{"formula": "hydroxylated (0001) slab of hexagonal La2O3 (OH coverage: 10.0 nm⁻²)", "case": "N atom (in C9H17N2Zr; bonded to 2 C and Zr; accepting an H bond from O; one of 2 alike) of the adsorbed product of the step O-H* + ZrCp(NMe2)3 → O-Zr(C5H5)(NMe2)2* + HNMe2, surface coverage 0.83 nm⁻²", "xc": "r2SCAN+rVV10", "remark": "one of several forms of this termination; the surface is metastable, as it has a lower form; the product may have lower forms", "d_min(N–C) [Å]": 1.44, "longest N–C bond [Å]": 1.45, "N-Zr bond distance [Å]": 2.18, "d(H···A) of the H-bond accepted from O [Å]": 2.16, "height z (z = 0 at the top heavy atom of the adsorbate-free surface) [Å]": 2.1}